Formula & Space group & System & Method & Remark & Result & experiment \\
\hline
P$_3$N$_3$Br$_{10}$ & Cm, No. 8 & - & PBE+D3 & - & mean atomic volume 31.0 Å3/atom & - \\
zirconium niobium iodide (ZrNbI$_5$) & P$\bar{1}$, No. 2 & - & r²SCAN+D4 & the crystal is unstable & decomposition energy for loss of solid I 0.87 eV per I atom & - \\
intermetallic GdHg$_3$ & P6$_3$/mmc, No. 194 & - & r²SCAN & - & mean atomic volume 23.8 Å3/atom & - \\
intermetallic ScPtZn$_2$ & Fm$\bar{3}$m, No. 225 & - & r²SCAN & - & density 10.10 g/cm³; ΔE vs. competing phases 52 meV per atom; cohesive energy 3.89 eV per atom; density of states at the Fermi energy 0.32 per eV per atom & - \\
tulameenite (FePt$_2$Cu) & - & - & r²SCAN & - & formation energy per atom -0.31 eV per atom & - \\
Cr$_2$(SO$_4$)$_3$ & R$\bar{3}$, No. 148 & - & r²SCAN & - & formation energy per atom -1.73 eV per atom & formation enthalpy = -695.7 kcal/mol, or -1.775 eV/atom (298 K) \\
sodium lithium magnesium nitride (NaLi$_2$Mg$_3$N$_3$) & I$\bar{4}$m2, No. 119 & - & r²SCAN & - & mean atomic volume 11.1 Å3/atom & - \\
CsLi3Hg2S4 & I-4m2 & - & G0W0 with spin-orbit coupling & - & calculated VBM–CBM gap 2.66 eV & - \\
lutetium zinc silicide (LuZnSi) & I4$_1$md, No. 109 & - & r²SCAN & - & density 8.02 g/cm³; ΔE vs. competing phases 25 meV per atom; cohesive energy 4.09 eV per atom; density of states at the Fermi energy 0.36 per eV per atom & - \\
Ag2FeI4 & I-42m & - & r²SCAN+U+rVV10 & - & largest site-resolved magnetic moment 3.60 Bohr magnetons; saturation magnetization 0.00 T; ferromagnetic stabilization energy relative to the lowest competing magnetic order -1 meV per magnetic atom & - \\
europium manganese sulfide (Eu$_7$Mn$_2$S$_{10}$) & R$\bar{3}$m, No. 166 & - & GGA-PBE & - & net spin moment 3.00 Bohr magnetons per atom & - \\
ScBeC2 & P4/nmm & - & r²SCAN & - & mean atomic volume 9.4 Å3/atom & - \\
titanium iron nickel antimonide (Ti$_2$FeNiSb$_2$) & R3m, No. 160 & - & HSE & - & calculated smallest valence-to-conduction band separation at the same k-point 1.68 eV & - \\
potassium cobalt iron oxide (K$_2$CoFeO$_4$) & Pc, No. 7 & - & r²SCAN+U & - & mean atomic volume 15.6 Å3/atom & - \\
sodium osmium phosphide (NaOs$_2$P$_2$) & I4/mmm, No. 139 & compare: mixture & GGA-PBEsol & - & PBEsol equilibrium volume 15.44 Å3/atom; energy of formation ΔE$_f$ (GGA-PBEsol) -0.344 eV per atom & - \\
α-B & R-3m & - & GGA-PBE & - & density 2.48 g/cm³; ΔE vs. competing phases 0 meV per atom; cohesive energy 6.25 eV per atom & B (phase not stated): cohesive energy = 6.03 eV per atom (sublimation energy); B (rhombohedral, R-3m): density = 2.3 g/cm³ (293 K) \\